Simulation summary

Rb2NaRhBr6 (P-3m1, no. 164) by r2SCAN + SOC -> r2SCAN gap with the coupling 1.71 eV
CrSnS3 (R-3, no. 148) by r2SCAN+rVV10 -> mean Bader charge (Cr) 1.41 e, mean Bader charge (Sn) 1.35 e, mean Bader charge (S) -0.92 e
ScNi4Zn2 (I4/mmm, no. 139) by r2SCAN meta-GGA (remark: metallic, and in good metals electrons carry most of the heat) -> bulk over shear modulus 3.57, longitudinal sound speed 5.25 km/s, transverse sound speed 2.37 km/s, mean sound speed 2.67 km/s, Debye temperature 341 K, minimum lattice thermal conductivity 1.0 W/(m K)
YScNi2Si4 (Amm2, no. 38) by r2SCAN meta-GGA -> electrons per atom (filled shells, Y 4d) 2.3, band centre from the Fermi level (filled shells, Y 4d) -3.05 eV, electrons per atom (filled shells, Sc 3d) 1.9, band centre from the Fermi level (filled shells, Sc 3d) -2.26 eV, electrons per atom (filled shells, Ni 3d) 8.9, band centre from the Fermi level (filled shells, Ni 3d) -2.77 eV
KSrMoCl6 (P-31c) by r2SCAN+U+rVV10 -> field gradient Vzz (K) 0.149 ×10²¹ V/m², field gradient's asymmetry (K) 0.00, quadrupole coupling size (K) 0.217 MHz, highest NQR line (K) 0.108 MHz, field gradient Vzz (Sr) 3.66 ×10²¹ V/m², field gradient's asymmetry (Sr) 0.00
Hf6InAl (P4/mmm) by r2SCAN meta-GGA -> unscreened plasma energy of free electrons 3.26 eV, least unscreened plasma energy over polarisations 3.11 eV, lowest plasmon 16.69 eV, plasmonic quality −ε1/ε2 at 633 nm 0.15, sunlight absorbed by an opaque piece 38 %, daylight through a 10 nm film 19 %
NiPd2Sb4 (C2/m, no. 12) by r2SCAN meta-GGA (remark: metallic, and in good metals electrons carry most of the heat) -> bulk over shear modulus 2.45, longitudinal sound speed 4.10 km/s, transverse sound speed 2.11 km/s, mean sound speed 2.36 km/s, Debye temperature 255 K, minimum lattice thermal conductivity 0.61 W/(m K)
LaMgFeSnO6 (Pc, no. 7) by r2SCAN+U -> largest spin moment within a sphere 3.98 μB, best other order less best altermagnet -3.0 meV per magnetic atom
CsReBr4 (Pbca, no. 61) by r2SCAN+rVV10 -> electron mass (along b) 13 m_e, electron mass (along a) 24 m_e
B2 LuIr (Pm-3m, no. 221) by r2SCAN meta-GGA -> formation energy -1.0 eV/atom; vs experiment: formation enthalpy -171 kJ/mol (298 K, high temperature calorimetry)
Sr2YSbO6 (R-3, no. 148) by r2SCAN meta-GGA -> field gradient Vzz (Sr) 5.21 ×10²¹ V/m², field gradient's asymmetry (Sr) 0.00, quadrupole coupling size (Sr) 38.4 MHz, highest NQR line (Sr) 6.40 MHz, field gradient Vzz (Y) 3.10 ×10²¹ V/m², field gradient's asymmetry (Y) 0.00
Ta2VCr3 (R-3m) by r2SCAN meta-GGA -> states at the Fermi level 0.56 per eV per atom
K3Pm2AcSe6 (C2/m, no. 12) by r2SCAN+rVV10 -> volume 31 Å³/atom
InGaAlSb3 (Imm2, no. 44) by r2SCAN+rVV10 -> quadrupole coupling size (Ga) 2.07 MHz, highest NQR line (Ga) 1.05 MHz, field gradient Vzz (Al) 0.26 ×10²¹ V/m², field gradient's asymmetry (Al) 0.50, quadrupole coupling size (Al) 0.922 MHz, highest NQR line (Al) 0.265 MHz
Ca2Pt7ZnP3 (I-4m2, no. 119) by r2SCAN meta-GGA -> electrons per atom (filled shells, Pt 5d) 9.0, band centre from the Fermi level (filled shells, Pt 5d) -3.74 eV, electrons per atom (filled shells, Zn 3d) 10, band centre from the Fermi level (filled shells, Zn 3d) -7.17 eV, electrons per atom (filled shells, P 3p) 3.8, band centre from the Fermi level (filled shells, P 3p) -4.96 eV
YCuAgAl (F-43m, no. 216) by r2SCAN meta-GGA -> computed band gap 0.0 eV
TaFe4In (F-43m, no. 216) by r2SCAN meta-GGA -> mean Bader basin volume (Ta) 15.8 Å³, mean Bader basin volume (Fe) 12.6 Å³, mean Bader basin volume (In) 16.5 Å³
ordered RbI0.2Br0.8 (Immm, no. 71) by r2SCAN + SOC -> valence spin splitting 0.00 meV, valence spin splitting coefficient α 0.00 eV Å, conduction spin splitting 0.00 meV, conduction spin splitting coefficient α 0.00 eV Å
SrMgPd5P2 (P4/mmm) by r2SCAN meta-GGA -> mean Bader charge (Sr) 1.40 e, mean Bader charge (Mg) 1.60 e, mean Bader charge (Pd) -0.44 e, mean Bader charge (P) -0.39 e
Na4PtIn3O8 (C2/m, no. 12) by r2SCAN meta-GGA -> electron density of states mass 0.99 m_e, effective density of conduction states at 300 K 2.5e+19 per cm³, distance to the next conduction band of its spin 0.40 eV, hole mass 13 m_e, hole density of states mass 11 m_e, effective density of valence states at 300 K 9.6e+20 per cm³
RbKPbO3 (C2/c) by r2SCAN meta-GGA -> hole mass (normal to the ab plane) 2.1 m_e, hole mass (along a) 11 m_e, hole mass (along b) 17 m_e
Sr2Ir3Sn (R-3m, no. 166) by r2SCAN meta-GGA -> mean Bader basin volume (Sr) 16.7 Å³, mean Bader basin volume (Ir) 23.4 Å³, mean Bader basin volume (Sn) 19.2 Å³
Sr5Au4Ge (P4/mmm) by r2SCAN meta-GGA -> interband ε2 (0.5 eV) 70, interband ε2 (0.75 eV) 21, interband ε2 (1 eV) 15, interband ε2 (1.25 eV) 13, interband ε2 (1.5 eV) 9.2, interband ε2 (2 eV) 4.9
Ba5In4Te4S7 (Imm2, no. 44) by r2SCAN+rVV10 -> elastic constant (C11) 77.5 GPa, elastic constant (C12) 26.4 GPa, elastic constant (C13) 24.8 GPa, elastic constant (C22) 54.9 GPa, elastic constant (C23) 22.4 GPa, elastic constant (C33) 55.2 GPa
Sr2AgAuSb2 (P-6m2, no. 187) by r2SCAN+rVV10 -> computed band gap with spin-orbit coupling 0.00 eV
Zr2V3Co (R-3m, no. 166) by r2SCAN meta-GGA -> colour CIELAB (L*) 82, colour CIELAB (a*) 2, colour CIELAB (b*) 4, colour CIELAB (C*) 5
RuIr5Ga6 (Immm, no. 71) by r2SCAN meta-GGA -> mean Bader basin volume (Ru) 15.8 Å³, mean Bader basin volume (Ir) 18.0 Å³, mean Bader basin volume (Ga) 9.8 Å³
LaP2 (Cc, no. 9) by r2SCAN meta-GGA -> elastic constant (C46) 2.5 GPa
Cr5Co6Ru (Cmmm) by r2SCAN meta-GGA -> electrons per atom (filled shells, Cr 3d) 5.2, band centre from the Fermi level (filled shells, Cr 3d) -2.08 eV, electrons per atom (filled shells, Co 3d) 7.7, band centre from the Fermi level (filled shells, Co 3d) -2.54 eV, electrons per atom (filled shells, Ru 4d) 7.3, band centre from the Fermi level (filled shells, Ru 4d) -3.45 eV
CuPt2Se4 (Fd-3m, no. 227) by r2SCAN meta-GGA -> unscreened plasma energy of free electrons 3.24 eV, lowest plasmon 19.95 eV, sunlight absorbed by an opaque piece 54 %, daylight through a 10 nm film 26 %, mean interband ε2 from 800 to 2500 nm 11
(NH4)2MoS4 (Pnma, no. 62) by r2SCAN+rVV10 -> energy above hull 22 meV/atom, cohesive energy 3.56 eV/atom, density 2.16 g/cm³
TlAgZrF6 (P312) by r2SCAN shifted to the HSE06 gap -> refractive index at 589 nm (across c) 1.57, refractive index at 589 nm (along c) 1.56